First-principles data

Task: estimate the GGA-PBEsol result for Ca1 Cu4 Mg2 (space group I4/mcm, no. 140).
Answer: E_f -0.07 eV atom⁻¹

Task: estimate the GGA-PBEsol result for Ca1 Ge1 O9 Sn3 (space group C2, no. 5).
Answer: excess enthalpy over a mechanical mixture of C2 CaGe₄O₉ and C2 CaSn₄O₉ 55.50 meV per atom

Task: estimate the HSE06 hybrid DFT result for a thin film exposing the (110) face of Ge1 S4 Sc5 (about 12 Å thick ({210} on the underlying cubic axes)).
Answer: calculated band gap 0.00 eV

Task: estimate the HSE06 hybrid DFT result for the (100) surface of MnCu2Zn6 (space group C2/m) (10.5 Å film) (remark: not the ground state; doubtful: it includes the strain energy of another functional's geometry).
Answer: surface energy per unit area 1.11 J/m^2

Q: What does HSE06 hybrid DFT give for Ag2Au6InSb (space group C2)?
A: The volume per atom is 18.7 Å³ per atom.

Task: estimate the r2SCAN+SOC result for a (100) slab of Ba2 Pd1 Sr3 (space group Immm, no. 71) (11.0 Å film).
Answer: electronic DOS in a window of about ±0.2 eV centered on the Fermi energy 1.089 states/eV per atom

Task: estimate the MS1 result for Se substituting for B in AlB2-type YB2 (space group P6/mmm) (1 in 36).
Answer: electronic DOS in a window of about ±0.4 eV centered on the Fermi energy 0.292 states/eV per atom

Q: What does GGA-PBEsol give for a Sc atom occupying an Al lattice site (site 1 of 2) in Al2 Se6 Zn3 (space group R3, no. 146) (1 in 8)?
A: The calculated largest energy gap near the Fermi level is 1.752 eV and the calculated energy gap between occupied and unoccupied states is 1.752 eV.

Task: estimate the SevenNet-l3i5 (machine-learned potential) result for Mg2 Mn1 Pd3 (space group P3̄m1, no. 164) (remark: not the ground state).
Answer: volume per atom 15.8 Å³ per atom

Q: What does HSE06 hybrid DFT give for a Se atom occupying a Si lattice site in wurtzite-derived beryllium silicon nitride (1 in 8)?
A: The calculated largest energy gap near the Fermi level is 4.064 eV and the calculated energy gap between occupied and unoccupied states is 4.064 eV.

Q: What does rVV10 give for a (010) slab of Ba1 Cd2 Cs2 O4 (space group C2/m, no. 12) (7.9 Å film) (remark: doubtful: it includes the strain energy of another functional's geometry)?
A: The surface energy per unit area is 0.57 J/m^2.

Q: What does r2SCAN-L give for dititanium nitride (Ti₂N) (space group P3̄m1, no. 164)?
A: The electronic DOS in a window of about ±0.4 eV centered on the Fermi energy is 0.792 states/eV per atom.

Task: estimate the DFT-LDA result for an I atom occupying a Br lattice site (next to 3 Mn) in a sheet of Br6 Mn2 Pb1 (1 in 18).
Answer: ionisation energy 6.49 eV

Q: What does r2SCANh give for a Sb atom occupying a Zr lattice site in Ag1 F11 Fe1 Zr2 (space group C2/m, no. 12) (1 in 4)?
A: The calculated largest energy gap near the Fermi level is 1.710 eV, the calculated energy gap between occupied and unoccupied states is 0.206 eV, the total spin magnetic moment of the cell is 9 μ_B and the maximum atom-resolved spin moment is 3.958 μ_B.

Task: estimate the GGA-PBEsol result for Cs2 Pb2 Se4 Sr1 (space group C2/m, no. 12).
Answer: average electron effective mass 0.34 m_e

Q: What does TASK give for a two-dimensional crystal of Mo4 S4 Se6 W1 (remark: doubtful)?
A: The ionisation energy is 5.77 eV.